When In3GaTe6 [R3] is calculated with rSCAN, the theoretical band gap is 0.00 eV.
We ran PBEsol on Ba2LaNbO6 [R-3] and found that its lowest optical phonon frequency at Γ (imaginary shown as negative) is 31.21 cm⁻¹.
We ran vdW-DF-C09 on tetragonal NiCu2 intermetallic [I4/mmm, no. 139] and found that its lowest optical phonon frequency at Γ (imaginary shown as negative) is 179.1 cm⁻¹.
We ran MACE-MPA-0 (machine-learned potential) on Ta2NbMoP4 [Pmm2] and found that its isotropic shear modulus μ (Hill approximation) is 120.2 GPa, its Young's modulus (Voigt–Reuss–Hill average) is 299.2 GPa, its Poisson's ratio (Hill) is 0.244, its longitudinal sound velocity vl (polycrystalline) is 6.176 km/s, its transverse elastic wave velocity in the polycrystal is 3.591 km/s and its elastic-constant Debye temperature TD is 480.8 K.
We ran PBEsol on Sr2Se5S [P1] and found that its theoretical band gap is 0.40 eV.
We ran rVV10 on rhombohedral ScI3 (scandium iodide) [R-3, no. 148] (+3% (0001) biaxial strain) and found that its lowest optical phonon frequency at Γ (imaginary shown as negative) is 41.68 cm⁻¹.
When monoclinic ordered Ba2Sn0.5Si0.5O4 [Pm, no. 6] is calculated with r2SCAN, the electron effective mass is 0.58 mₑ.
When triclinic ordered CdS0.25Te0.625Se0.125 [P1, no. 1] is calculated with r²SCAN+SOC, the theoretical band gap is 0.98 eV.
When rhombohedral Mg2YNbO6 (magnesium yttrium niobium oxide) [R3, no. 146] is calculated with r²SCAN+D3(BJ), the average high-frequency dielectric constant is 4.029, the long-wavelength index of refraction (isotropic average) is 2.007 and the birefringence n∥ − n⊥ relative to the optic axis is -0.047.
We ran r²SCAN+D3(BJ) on HfTeSe [C2/m] (+0.75% biaxial strain in the (100) plane) and found that its lattice parameter a is 14.49 Å, its b is 3.900 Å, its unit-cell edge length c is 6.731 Å, its theoretical density is 7.449 g/cm³, its avg. NN distance rNN is 2.742 Å and its shortest center-to-vertex distance in the Te coordination polyhedron is 2.895 Å.
When tetragonal Sr2Fe2OSe2F2 [I4/mmm, no. 139] (8 GPa) is calculated with rVV10, the density of states N(E) averaged over approximately EF ± 0.2 eV is 0.518 states/eV per atom, the DOS spin polarization near EF is 6.32 % and the largest local spin magnetic moment μ_spin is 3.002 μ_B.
When monoclinic Ga2PN [Cm, no. 8] is calculated with PET-OMAD-S (machine-learned potential), the incompressibility is 111 GPa.
When ZnRuGa [Cmcm] is calculated with r²SCAN+SOC, the theoretical band gap is 0.00 eV.
When rhombohedral ordered AlP0.125As0.875 [R3m, no. 160] is calculated with PBEsol, the c13 is 38.95 GPa, the c33 is 143.9 GPa, the c44 is 35.51 GPa, the Poisson's ratio (Hill) is 0.269, the calculated Vickers hardness (empirical relation) is 6.081 GPa and the longitudinal sound velocity vl (polycrystalline) is 5.993 km/s.
We ran HSE06 on tetragonal LaCuGa2Al4 intermetallic [P4/mmm, no. 123] and found that its c33 is 163.9 GPa, its c44 is 60.31 GPa, its Poisson's ratio (Hill) is 0.264, its longitudinal sound velocity vl (polycrystalline) is 5.411 km/s, its transverse elastic wave velocity in the polycrystal is 3.063 km/s and its elastic-constant Debye temperature TD is 382.1 K.
We ran r²SCAN+D3(BJ) on trigonal HfTi2S6 (hafnium titanium sulfide) [P-31m, no. 162] and found that its ΔHf is -1.68 eV per atom.
When trigonal Ga2AlP3 (gallium aluminum phosphide) [P3m1, no. 156] is calculated with GFN1-xTB (tight binding), the lowest optical phonon frequency at Γ (imaginary shown as negative) is 46.45 cm⁻¹.
When Ta2CN [P3m1] (-3% biaxial strain in the (0001) plane) is calculated with r²SCAN+rVV10, the average volume per atom is 12.9 Å³ per atom.
We ran TPSS on trigonal ordered Ta0.5Nb0.5VC [P3m1, no. 156] and found that its density of states N(E) averaged over approximately EF ± 0.2 eV is 0.432 states/eV per atom.
We ran HSE06 on Ti4Pt4PbSi3 [I-42m] and found that its theoretical minimum vertical band gap is 1.474 eV.
We ran PBEsol on monoclinic ordered MgBiAs0.5P0.5 [C2, no. 5] and found that its incompressibility is 33 GPa.
When trigonal ordered Mg0.5Cd0.25Hg0.25Te [P3m1, no. 156] (-2% (0001) biaxial strain) is calculated with PBEsol, the theoretical minimum vertical band gap is 0.597 eV.
We ran optPBE-vdW on MoAlB MAB phase [Cmcm] and found that its density of states N(E) averaged over approximately EF ± 0.2 eV is 0.237 states/eV per atom.
We ran LDA on ZrSe2 [P63/mmc] (remark: doubtful: it includes the strain energy of another functional's geometry) and found that its energy relative to the R-3m phase is 134.5 meV/atom.